| Compound | Space group | Theory | Formation energy [eV per atom] |
|---|---|---|---|
| C5P4 | #161 | r²SCAN+D3(BJ) | 1.16 |